Crystal & Symmetry & Method & Result \\
\hline
Fe4CoSn2 & R-3m, rhombohedral & MACE-MPA-0 (machine-learned potential) & lowest zone-center optical phonon frequency (negative if imaginary) 97.28 cm^-1 \\
GeSi3C3 & R3m, rhombohedral & MS-B86bl & electronic density of states near the Fermi level (within about 0.4 eV) 0.169 states/eV per atom \\